Relaxed structures from a DFT study of C on As's site at the coherent twin boundary on (111) in BAs (F-43m); a rotation twin

They can include metastable forms, forms that only their symmetry keeps from distorting, and reference structures, such as a clean host or a free molecule. Many lattices were held, and may come from another functional. Learned potentials proposed many of the starting structures, and made any amorphous part.

A periodic cell with the fault and a point defect at one site (143 As, 144 B and 1 C atoms, charge -1), relaxed in r2SCAN:
288
Lattice="10.1538 -5.8623 0 0 11.7246 0 0 0 33.2042" pbc="T T T"
B 3.385 0.023 0.033
B 1.713 2.919 0.034
B 5.057 2.919 0.033
As 5.076 -2.932 2.064
As 8.462 -2.931 2.064
As 0.007 0.004 2.065
As 3.384 0.039 2.129
As 6.762 0.003 2.065
As 1.727 2.91 2.129
As 5.042 2.911 2.129
As 8.461 2.931 2.063
As 0 5.861 2.064
As 3.385 5.854 2.065
As 6.769 5.861 2.064
As 1.693 8.793 2.064
B 6.769 -3.909 2.745
B 1.702 -0.981 2.749
B 5.067 -0.981 2.75
B 8.456 -0.974 2.745
B 0.002 1.964 2.75
B 6.768 1.964 2.749
B 1.685 4.878 2.75
B 5.085 4.878 2.75
B 8.467 4.888 2.745
B 0 7.816 2.745
B 3.384 7.809 2.745
B 3.385 1.953 3.094
As 6.769 -3.908 4.812
As 8.452 -0.972 4.815
As 1.736 -0.916 4.81
As 5.032 -0.916 4.811
As 0.075 1.962 4.811
C 3.384 1.954 4.814
As 6.693 1.962 4.81
As 1.723 4.815 4.811
As 5.046 4.815 4.811
As 8.47 4.89 4.814
As 0 7.816 4.812
As 3.384 7.805 4.815
B 1.975 1.14 5.385
B 4.794 1.14 5.385
B 3.385 3.581 5.385
B 8.502 -4.875 5.494
B 10.149 -1.952 5.488
B 6.739 -1.924 5.494
B 8.42 0.987 5.494
B 6.774 3.91 5.489
B 1.703 6.798 5.494
B 5.066 6.798 5.494
B 0.029 9.8 5.494
B 3.384 9.765 5.489
As 1.737 1.002 7.508
As 5.032 1.002 7.508
As 3.384 3.856 7.508
As 8.47 -4.882 7.559
As 3.384 -1.949 7.561
As 6.761 -1.949 7.559
As 8.452 0.98 7.56
As 0.004 3.905 7.561
As 6.764 3.905 7.561
As 1.694 6.829 7.559
As 5.075 6.829 7.559
As 0.007 9.776 7.559
B 0.028 0.016 8.218
B 6.74 0.016 8.219
B 3.385 5.829 8.218
B 8.461 -2.926 8.251
B 3.385 0.009 8.26
B 10.148 -0.003 8.251
B 1.7 2.926 8.26
B 5.069 2.926 8.26
B 8.462 2.937 8.251
B 6.774 5.859 8.251
B 1.697 8.789 8.251
B 5.072 8.79 8.251
As 8.461 -2.928 10.345
As 0.014 0.008 10.329
As 3.384 0.002 10.348
As 6.756 0.007 10.328
As 10.15 -0.001 10.345
As 1.694 2.93 10.348
As 5.075 2.93 10.348
As 8.462 2.934 10.345
As 3.385 5.846 10.328
As 6.772 5.861 10.345
As 1.694 8.791 10.345
As 5.075 8.791 10.345
B 8.467 -4.885 11.037
B 3.384 -1.954 11.046
B 6.766 -1.949 11.037
B 1.695 0.979 11.049
B 5.073 0.979 11.049
B 8.455 0.977 11.037
B 0.001 3.908 11.046
B 3.384 3.904 11.049
B 6.768 3.908 11.046
B 1.695 6.833 11.037
B 5.074 6.834 11.037
B 0.003 9.775 11.037
As 8.464 -4.886 13.11
As 3.384 -1.955 13.116
As 6.768 -1.952 13.11
As 1.692 0.977 13.117
As 5.077 0.977 13.117
As 8.458 0.976 13.11
As -0.001 3.908 13.115
As 3.384 3.908 13.117
As 6.77 3.908 13.116
As 1.694 6.837 13.11
As 5.075 6.837 13.11
As 0.001 9.773 13.11
B 6.769 -3.909 13.801
B 1.692 -0.977 13.809
B 5.076 -0.977 13.809
B 8.46 -0.977 13.807
B 0 1.954 13.81
B 3.384 1.954 13.811
B 6.769 1.954 13.809
B 1.692 4.885 13.81
B 5.077 4.885 13.81
B 8.462 4.885 13.807
B 0 7.816 13.801
B 3.384 7.815 13.807
As 6.769 -3.909 15.878
As 1.692 -0.978 15.883
As 5.077 -0.978 15.883
As 8.46 -0.977 15.882
As -0.001 1.954 15.883
As 3.384 1.954 15.884
As 6.77 1.954 15.883
As 1.692 4.885 15.883
As 5.077 4.885 15.883
As 8.462 4.885 15.882
As 0 7.816 15.878
As 3.384 7.815 15.882
B 8.46 -2.932 16.576
B 0 -0.001 16.577
B 3.384 -0.001 16.578
B 6.769 -0.001 16.577
B 1.692 2.931 16.578
B 5.077 2.931 16.578
B 8.462 2.931 16.576
B -0.001 5.862 16.576
B 3.384 5.862 16.578
B 6.769 5.862 16.576
B 1.692 8.792 16.576
B 5.077 8.792 16.576
As 5.077 -2.932 18.651
As 8.461 -2.932 18.651
As 0 0 18.652
As 3.385 -0.001 18.652
As 6.769 0 18.652
As 1.692 2.931 18.652
As 5.077 2.931 18.652
As 8.462 2.931 18.651
As -0.001 5.862 18.651
As 3.384 5.862 18.652
As 6.77 5.862 18.651
As 1.692 8.792 18.651
B 8.461 -4.886 19.345
B 6.769 -1.955 19.345
B 1.692 0.977 19.346
B 5.077 0.976 19.346
B 8.461 0.977 19.345
B -0.001 3.908 19.345
B 3.384 3.908 19.346
B 6.77 3.908 19.345
B 1.692 6.839 19.346
B 5.077 6.839 19.345
B 0 9.77 19.345
B 3.384 9.769 19.345
As 8.461 -4.886 21.42
As 3.384 -1.955 21.42
As 6.769 -1.955 21.42
As 1.692 0.977 21.42
As 5.077 0.977 21.421
As 8.461 0.977 21.42
As 0 3.908 21.42
As 3.385 3.908 21.421
As 6.769 3.908 21.42
As 1.692 6.839 21.42
As 5.077 6.839 21.42
As 0 9.77 21.42
B 6.769 -3.909 22.114
B 1.692 -0.978 22.114
B 5.077 -0.978 22.114
B 8.461 -0.978 22.114
B 0 1.954 22.114
B 3.384 1.954 22.114
B 6.769 1.953 22.114
B 1.692 4.885 22.114
B 5.077 4.885 22.114
B 8.461 4.885 22.114
B 0 7.816 22.114
B 3.384 7.816 22.114
As 6.769 -3.909 24.188
As 1.692 -0.977 24.187
As 5.077 -0.977 24.188
As 8.461 -0.978 24.187
As 0 1.953 24.187
As 3.384 1.954 24.187
As 6.769 1.953 24.187
As 1.693 4.885 24.187
As 5.077 4.885 24.188
As 8.461 4.885 24.187
As 0 7.816 24.188
As 3.385 7.816 24.187
B 5.076 -2.931 24.882
B 8.462 -2.932 24.881
B 3.384 -0.001 24.881
B 6.769 -0.001 24.883
B 1.692 2.931 24.881
B 5.077 2.931 24.881
B 8.461 2.931 24.882
B 0 5.861 24.881
B 3.384 5.862 24.883
B 6.769 5.861 24.881
B 1.692 8.793 24.881
B -0.001 11.724 24.883
As 5.077 -2.931 26.978
As 8.462 -2.932 26.978
As 3.384 0 26.977
As 6.77 -0.001 26.98
As 1.692 2.93 26.977
As 5.077 2.93 26.977
As 8.461 2.93 26.978
As 0 5.861 26.978
As 3.384 5.863 26.98
As 6.768 5.861 26.978
As 1.692 8.794 26.978
As -0.001 11.724 26.98
B 6.769 -3.909 27.674
B 1.693 -0.977 27.676
B 5.076 -0.977 27.676
B 8.464 -0.979 27.677
B 0.001 1.954 27.676
B 3.385 1.954 27.674
B 6.768 1.954 27.676
B 1.693 4.884 27.676
B 5.077 4.884 27.676
B 8.459 4.884 27.678
B 0 7.816 27.674
B 3.384 7.819 27.678
As 6.769 -3.909 29.745
As 1.693 -0.975 29.748
As 5.077 -0.976 29.749
As 0.002 1.953 29.749
As 3.384 1.953 29.746
As 6.767 1.953 29.749
As 1.694 4.883 29.748
As 5.075 4.883 29.748
As 0 7.816 29.745
As 8.465 -0.98 29.751
As 8.457 4.882 29.751
As 3.384 7.82 29.751
B 8.462 -4.886 30.436
B 6.77 -1.954 30.436
B 3.385 -1.947 30.448
B 1.694 0.978 30.442
B 5.075 0.978 30.442
B 8.461 0.976 30.436
B 0.007 3.904 30.448
B 3.385 3.905 30.441
B 6.763 3.904 30.448
B 1.693 6.839 30.436
B 5.077 6.839 30.436
B 0 9.77 30.436
As 6.77 -1.954 32.508
As 3.385 -1.94 32.529
As 1.697 0.979 32.519
As 5.072 0.979 32.519
As 8.461 0.976 32.508
As 0.013 3.901 32.529
As 3.384 3.902 32.519
As 6.757 3.901 32.529
As 1.693 6.839 32.508
As 5.076 6.839 32.508
As 8.461 6.838 32.508
As -0.001 9.771 32.508
B 5.077 -2.931 33.198
B 8.462 -2.931 33.198
B 0.002 0.001 33.198
B 6.767 0.001 33.198
B 8.461 2.931 33.198
B 0 5.861 33.198
B 3.385 5.859 33.198
B 6.769 5.862 33.198
B 1.693 8.794 33.198

A periodic cell with the fault and a point defect at one site (143 As, 144 B and 1 C atoms, charge -1), relaxed in r2SCAN:
288
Lattice="10.1538 -5.8623 0 0 11.7246 0 0 0 33.2042" pbc="T T T"
As 5.077 -2.932 2.062
As 8.461 -2.932 2.061
As 0 0 2.061
As 3.384 0 2.06
As 6.769 0 2.061
As 1.692 2.931 2.061
As 5.077 2.931 2.061
As 8.461 2.931 2.061
As 0 5.862 2.062
As 3.384 5.862 2.061
As 6.769 5.862 2.061
As 1.692 8.793 2.061
B 6.769 -3.909 2.756
B 1.692 -0.977 2.754
B 5.077 -0.977 2.754
B 8.462 -0.978 2.754
B 0 1.954 2.754
B 3.385 1.954 2.754
B 6.769 1.954 2.754
B 1.693 4.885 2.754
B 5.077 4.885 2.754
B 8.461 4.885 2.754
B 0 7.816 2.756
B 3.385 7.816 2.754
As 6.769 -3.908 4.832
As 1.692 -0.977 4.829
As 5.077 -0.977 4.829
As 8.462 -0.978 4.83
As 0.001 1.954 4.829
As 3.385 1.954 4.829
As 6.769 1.954 4.829
As 1.693 4.885 4.829
As 5.076 4.885 4.829
As 8.461 4.885 4.83
As 0 7.816 4.832
As 3.385 7.816 4.83
B 8.463 -4.886 5.523
B 3.385 -1.953 5.521
B 6.769 -1.953 5.523
B 1.693 0.977 5.522
B 5.077 0.977 5.522
B 8.46 0.976 5.523
B 0.001 3.907 5.522
B 3.385 3.908 5.522
B 6.768 3.907 5.521
B 1.694 6.838 5.523
B 5.076 6.838 5.523
B 0 9.772 5.523
As 8.464 -4.886 7.597
As 3.385 -1.952 7.595
As 6.768 -1.952 7.597
As 1.694 0.978 7.596
As 5.075 0.978 7.596
As 8.459 0.977 7.597
As 0.002 3.907 7.595
As 3.385 3.906 7.596
As 6.768 3.907 7.595
As 1.694 6.837 7.597
As 5.075 6.837 7.597
As 0.001 9.773 7.597
B 5.076 -2.932 8.285
B 8.462 -2.93 8.285
B 0.006 0.003 8.297
B 3.385 0.002 8.292
B 6.763 0.004 8.297
B 1.694 2.93 8.292
B 5.075 2.93 8.292
B 8.462 2.932 8.285
B 0 5.862 8.286
B 3.385 5.855 8.297
B 6.77 5.862 8.286
B 1.693 8.793 8.286
As 5.076 -2.931 10.379
As 8.463 -2.93 10.379
As 0.012 0.007 10.399
As 3.385 0.005 10.39
As 6.757 0.007 10.399
As 1.697 2.928 10.39
As 5.073 2.928 10.39
As 8.461 2.932 10.379
As 3.385 5.848 10.399
As 0 5.861 10.379
As 6.77 5.861 10.379
As 1.694 8.794 10.379
B 8.462 -4.885 11.073
B 3.385 -1.952 11.075
B 6.769 -1.954 11.074
B 1.712 0.988 11.112
B 5.057 0.988 11.113
B 8.461 0.977 11.074
B 0.002 3.907 11.074
B 3.385 3.885 11.112
B 6.767 3.907 11.074
B 1.693 6.839 11.073
B 5.077 6.839 11.074
B 0 9.771 11.074
As 8.462 -4.886 13.14
As 6.77 -1.953 13.14
As 3.385 -1.946 13.142
As 8.462 0.976 13.14
As 0.008 3.904 13.142
As 6.762 3.904 13.142
As 1.694 6.84 13.14
As 5.076 6.84 13.14
As 0 9.771 13.14
As 1.727 0.997 13.204
As 5.043 0.997 13.205
As 3.385 3.869 13.205
B 6.769 -3.908 13.821
B 1.684 -0.971 13.826
B 5.085 -0.971 13.825
B 8.468 -0.981 13.821
B 0.001 1.944 13.825
B 6.768 1.944 13.825
B 1.702 4.889 13.825
B 5.068 4.889 13.825
B 8.456 4.882 13.821
B 0 7.816 13.821
B 3.385 7.823 13.821
B 3.385 1.954 14.167
As 6.77 -3.909 15.888
As 8.472 -0.983 15.89
As 1.723 -0.907 15.887
As 5.047 -0.908 15.886
As 0.076 1.946 15.886
As 6.694 1.945 15.886
C 3.385 1.954 15.888
As 1.738 4.824 15.886
As 5.032 4.823 15.886
As 8.452 4.879 15.89
As 0.001 7.816 15.888
As 3.385 7.827 15.89
B 3.385 0.327 16.461
B 1.975 2.768 16.461
B 4.794 2.767 16.461
B 5.066 -2.891 16.569
B 8.503 -2.942 16.569
B 6.775 -0.003 16.565
B 8.421 2.92 16.57
B 0.03 5.832 16.57
B 6.74 5.832 16.57
B 3.385 5.868 16.565
B 10.149 5.859 16.565
B 1.704 8.834 16.57
As 5.076 -2.922 18.636
As 8.471 -2.935 18.636
As 0.004 0.002 18.639
As 6.766 0.002 18.639
As 3.385 0.052 18.584
As 1.737 2.905 18.584
As 5.032 2.905 18.584
As 8.453 2.927 18.636
As 0.008 5.856 18.636
As 3.385 5.858 18.639
As 6.762 5.856 18.636
As 1.694 8.803 18.636
B 6.775 -1.953 19.326
B 3.385 -1.921 19.294
B 1.7 0.981 19.334
B 5.069 0.981 19.334
B 8.463 0.972 19.326
B 0.028 3.892 19.295
B 3.385 3.899 19.334
B 6.741 3.891 19.295
B 10.149 3.909 19.326
B 1.697 6.843 19.326
B 5.074 6.843 19.326
B 8.46 6.834 19.326
As 6.772 -1.955 21.399
As 3.385 -1.938 21.381
As 1.694 0.977 21.402
As 5.076 0.977 21.401
As 8.463 0.975 21.399
As 0.014 3.9 21.382
As 3.385 3.907 21.401
As 6.756 3.9 21.382
As 10.152 3.908 21.398
As 1.694 6.841 21.399
As 5.076 6.841 21.399
As 8.461 6.837 21.399
B 6.77 -3.909 22.093
B 1.692 -0.975 22.092
B 5.078 -0.975 22.092
B 8.47 -0.982 22.083
B 0.002 1.952 22.092
B 3.385 1.954 22.097
B 6.768 1.952 22.092
B 1.695 4.885 22.092
B 5.075 4.885 22.092
B 8.453 4.88 22.083
B 0 7.816 22.093
B 3.385 7.826 22.083
As 6.77 -3.909 24.166
As 1.693 -0.978 24.164
As 5.077 -0.978 24.164
As 8.466 -0.98 24.16
As 0 1.954 24.164
As 3.385 1.954 24.168
As 6.77 1.954 24.164
As 1.692 4.885 24.164
As 5.078 4.885 24.164
As 8.458 4.883 24.16
As 0.001 7.816 24.166
As 3.385 7.821 24.16
B 5.078 -2.931 24.861
B 8.462 -2.932 24.861
B 3.385 -0.001 24.861
B 6.771 -0.002 24.856
B 1.693 2.931 24.861
B 5.078 2.931 24.862
B 8.462 2.93 24.86
B 0.001 5.862 24.861
B 3.385 5.864 24.856
B 6.769 5.862 24.86
B 10.153 5.861 24.857
B 1.693 8.793 24.861
As 5.077 -2.932 26.957
As 8.462 -2.932 26.957
As 3.385 -0.001 26.957
As 6.77 -0.001 26.955
As 1.692 2.931 26.957
As 5.077 2.931 26.958
As 8.462 2.931 26.957
As 0 5.862 26.957
As 3.385 5.863 26.955
As 6.77 5.861 26.956
As 1.693 8.793 26.957
As -0.001 11.723 26.955
B 6.77 -3.909 27.656
B 1.692 -0.978 27.656
B 5.078 -0.978 27.656
B 8.462 -0.978 27.656
B 0 1.953 27.655
B 3.385 1.953 27.657
B 6.77 1.953 27.656
B 1.693 4.885 27.656
B 5.077 4.885 27.656
B 8.462 4.885 27.656
B 0 7.816 27.656
B 3.385 7.816 27.656
As 6.769 -3.909 29.728
As 1.692 -0.978 29.727
As 5.077 -0.978 29.727
As 8.461 -0.978 29.727
As 0 1.953 29.727
As 3.384 1.953 29.728
As 6.769 1.953 29.727
As 1.693 4.885 29.727
As 5.077 4.885 29.727
As 8.462 4.885 29.727
As 0 7.816 29.728
As 3.384 7.816 29.727
B 8.462 -4.886 30.421
B 3.385 -1.955 30.421
B 6.769 -1.955 30.421
B 1.692 0.976 30.421
B 5.077 0.976 30.421
B 8.462 0.977 30.421
B 0 3.908 30.421
B 3.385 3.908 30.421
B 6.769 3.908 30.421
B 1.692 6.839 30.421
B 5.077 6.839 30.421
B 0 9.77 30.421
As 8.461 -4.886 32.496
As 3.384 -1.955 32.496
As 6.769 -1.955 32.496
As 1.692 0.977 32.496
As 5.077 0.977 32.496
As 8.461 0.977 32.496
As 0 3.908 32.496
As 3.384 3.908 32.496
As 6.769 3.908 32.496
As 1.692 6.839 32.496
As 5.077 6.839 32.496
As 0 9.77 32.496
B 5.077 -2.932 33.19
B 8.461 -2.932 33.19
B 0 -0.001 33.19
B 3.384 0 33.19
B 6.769 -0.001 33.19
B 1.692 2.931 33.19
B 5.077 2.931 33.19
B 8.462 2.931 33.19
B 0 5.862 33.19
B 3.384 5.862 33.19
B 6.769 5.862 33.19
B 1.692 8.793 33.19

A periodic cell with the fault and a point defect at one site (143 As, 144 B and 1 C atoms, charge -1), relaxed in r2SCAN:
288
Lattice="10.1538 -5.8623 0 0 11.7246 0 0 0 33.2042" pbc="T T T"
B 0 0 0.33
As 8.493 -3 2.048
As 3.309 0.008 2.048
As 6.77 0 2.049
As 1.662 2.862 2.048
As 8.507 2.993 2.048
As 3.385 5.863 2.049
As 6.845 5.871 2.048
As 1.648 8.855 2.048
As 5.068 -2.926 2.051
C 0 0 2.051
As 5.087 2.937 2.051
As 0 5.852 2.051
B 1.41 -0.813 2.623
B 0.001 1.628 2.623
B 8.745 5.049 2.622
B 6.765 -3.905 2.726
B 5.037 -0.966 2.731
B 8.473 -1.017 2.731
B 3.39 1.957 2.726
B 6.799 1.984 2.731
B 1.682 4.845 2.731
B 5.118 4.896 2.731
B 0.001 7.811 2.726
B 3.356 7.847 2.731
As 1.648 -0.951 4.746
As 0 1.903 4.746
As 8.507 4.911 4.746
As 6.774 -3.91 4.8
As 5.068 -0.974 4.798
As 8.463 -0.986 4.798
As 3.381 1.952 4.8
As 6.777 1.96 4.798
As 1.691 4.876 4.798
As 5.086 4.889 4.798
As 0 7.822 4.8
As 3.378 7.823 4.798
B 8.47 -4.889 5.496
B 6.765 -1.955 5.488
B 3.357 -1.937 5.456
B 1.685 0.973 5.496
B 5.078 0.982 5.488
B 8.466 0.974 5.488
B 0.001 3.876 5.456
B 3.39 3.907 5.488
B 6.798 3.925 5.456
B 1.689 6.837 5.488
B 5.076 6.845 5.488
B 0 9.78 5.496
As 3.371 -1.946 7.543
As 0 3.892 7.543
As 6.784 3.917 7.543
As 8.463 -4.886 7.561
As 6.767 -1.954 7.559
As 1.692 0.977 7.561
As 5.078 0.979 7.559
As 8.463 0.975 7.559
As 3.387 3.909 7.559
As 1.692 6.838 7.559
As 5.076 6.842 7.559
As 0 9.772 7.561
B 5.069 -2.926 8.244
B 5.086 2.936 8.244
B 0 5.853 8.244
B 8.461 -2.934 8.254
B 0.001 0 8.259
B 3.383 0.003 8.254
B 6.77 0 8.254
B 1.694 2.929 8.254
B 8.465 2.932 8.254
B 3.385 5.863 8.254
B 6.772 5.865 8.254
B 1.69 8.794 8.254
As 5.074 -2.929 10.344
As 8.462 -2.931 10.349
As 3.385 0 10.349
As 6.77 0 10.349
As 1.693 2.932 10.349
As 5.081 2.934 10.344
As 8.462 2.931 10.349
As 0 5.858 10.344
As 3.385 5.863 10.349
As 6.77 5.863 10.349
As 1.693 8.794 10.349
As 0.001 0 10.353
B 3.384 -1.953 11.05
B 6.768 -1.954 11.047
B 5.078 0.979 11.047
B 8.463 0.976 11.047
B 0 3.907 11.05
B 3.386 3.908 11.047
B 6.771 3.909 11.049
B 1.692 6.839 11.047
B 5.077 6.841 11.047
B 0 9.77 11.05
B 8.461 -4.885 11.05
B 1.693 0.978 11.05
As 8.462 -4.885 13.12
As 3.385 -1.954 13.12
As 6.769 -1.954 13.119
As 1.693 0.978 13.121
As 5.078 0.978 13.119
As 8.463 0.977 13.119
As 0 3.908 13.12
As 3.386 3.908 13.119
As 6.77 3.909 13.12
As 1.692 6.839 13.119
As 5.077 6.841 13.119
As 0.001 9.77 13.12
B 6.769 -3.908 13.814
B 1.693 -0.977 13.814
B 5.077 -0.976 13.813
B 8.461 -0.977 13.813
B 0 1.954 13.814
B 3.385 1.955 13.814
B 6.77 1.954 13.813
B 1.693 4.885 13.813
B 5.077 4.886 13.813
B 8.462 4.886 13.814
B 0 7.816 13.814
B 3.384 7.816 13.813
As 6.77 -3.908 15.889
As 1.693 -0.977 15.889
As 5.077 -0.977 15.888
As 8.462 -0.977 15.888
As 0 1.955 15.889
As 3.385 1.955 15.889
As 6.77 1.954 15.888
As 1.693 4.885 15.888
As 5.077 4.886 15.888
As 8.462 4.885 15.889
As 0.001 7.816 15.889
As 3.385 7.817 15.888
B 5.077 -2.931 16.582
B 8.462 -2.931 16.583
B 0 0 16.583
B 3.385 0 16.582
B 6.77 0 16.582
B 1.693 2.931 16.582
B 5.078 2.931 16.582
B 8.462 2.931 16.582
B 0 5.862 16.582
B 3.385 5.863 16.582
B 6.769 5.863 16.582
B 1.693 8.793 16.582
As 5.077 -2.931 18.658
As 8.462 -2.931 18.658
As 0 0 18.657
As 3.385 0 18.657
As 6.77 0 18.658
As 1.693 2.931 18.657
As 5.077 2.931 18.658
As 8.462 2.931 18.657
As 0 5.862 18.658
As 3.385 5.862 18.658
As 6.77 5.863 18.657
As 1.693 8.794 18.658
B 8.462 -4.885 19.351
B 3.385 -1.954 19.351
B 6.769 -1.954 19.351
B 1.693 0.977 19.351
B 5.077 0.977 19.351
B 8.462 0.977 19.351
B 0 3.908 19.351
B 3.385 3.908 19.351
B 6.77 3.908 19.351
B 1.693 6.839 19.351
B 5.077 6.839 19.351
B 0 9.77 19.351
As 8.462 -4.885 21.426
As 3.385 -1.954 21.426
As 6.77 -1.954 21.427
As 1.693 0.977 21.426
As 5.077 0.977 21.427
As 8.462 0.977 21.427
As 0 3.908 21.426
As 3.385 3.908 21.427
As 6.77 3.908 21.426
As 1.693 6.84 21.427
As 5.077 6.839 21.426
As 0 9.771 21.426
B 6.77 -3.908 22.119
B 1.693 -0.977 22.119
B 5.077 -0.977 22.12
B 8.462 -0.977 22.12
B 0 1.954 22.119
B 3.384 1.954 22.119
B 6.769 1.954 22.12
B 1.692 4.885 22.12
B 5.077 4.885 22.12
B 8.462 4.885 22.119
B 0 7.817 22.119
B 3.385 7.817 22.12
As 6.77 -3.909 24.193
As 1.693 -0.977 24.192
As 5.077 -0.977 24.194
As 8.462 -0.977 24.194
As 0 1.954 24.192
As 3.384 1.954 24.193
As 6.769 1.955 24.194
As 1.692 4.886 24.194
As 5.077 4.885 24.194
As 8.462 4.886 24.192
As 0 7.818 24.192
As 3.385 7.817 24.194
B 5.079 -2.932 24.888
B 8.462 -2.932 24.887
B 0 0 24.885
B 3.384 0 24.887
B 6.769 0 24.885
B 1.692 2.931 24.887
B 5.075 2.93 24.888
B 8.462 2.932 24.887
B 0 5.865 24.888
B 3.385 5.862 24.885
B 6.77 5.862 24.887
B 1.692 8.794 24.887
As 5.081 -2.933 26.986
As 8.464 -2.932 26.984
As 0 0 26.982
As 3.383 -0.001 26.984
As 6.769 0 26.98
As 1.691 2.93 26.984
As 5.073 2.929 26.986
As 8.462 2.934 26.984
As 0 5.867 26.986
As 3.385 5.862 26.98
As 6.771 5.862 26.984
As 1.692 8.796 26.984
B 6.776 -3.912 27.688
B 1.691 -0.976 27.682
B 5.077 -0.977 27.676
B 8.462 -0.977 27.676
B 0 1.952 27.682
B 3.378 1.95 27.688
B 6.769 1.955 27.676
B 1.692 4.885 27.676
B 5.077 4.885 27.676
B 8.464 4.887 27.682
B 0 7.824 27.688
B 3.385 7.817 27.676
As 5.077 -0.978 29.746
As 8.463 -0.977 29.746
As 6.769 1.955 29.746
As 1.692 4.885 29.746
As 5.078 4.885 29.746
As 3.385 7.817 29.746
As 6.782 -3.915 29.766
As 1.688 -0.974 29.756
As 0 1.949 29.756
As 3.372 1.947 29.766
As 8.466 4.888 29.757
As 0 7.831 29.766
B 3.383 -1.953 30.435
B 6.77 -1.954 30.435
B 5.077 0.977 30.435
B 8.462 0.978 30.435
B 0 3.906 30.435
B 3.385 3.908 30.435
B 6.772 3.91 30.435
B 1.693 6.84 30.435
B 5.078 6.84 30.435
B 8.482 -4.897 30.475
B 1.672 0.966 30.475
B 0 9.794 30.475
As 6.769 -1.955 32.505
As 3.378 -1.95 32.506
As 5.077 0.978 32.505
As 8.462 0.977 32.505
As 0 3.9 32.506
As 3.385 3.908 32.505
As 6.777 3.912 32.506
As 1.692 6.84 32.505
As 5.078 6.84 32.505
As 8.496 -4.905 32.57
As 1.658 0.957 32.57
As 0 9.811 32.57
B 5.071 -2.927 33.186
B 8.454 -2.937 33.191
B 3.383 0.01 33.191
B 6.77 0 33.186
B 1.701 2.925 33.191
B 5.083 2.935 33.186
B 8.471 2.928 33.191
B 0 5.856 33.186
B 3.385 5.863 33.186
B 6.771 5.873 33.191
B 1.683 8.79 33.191
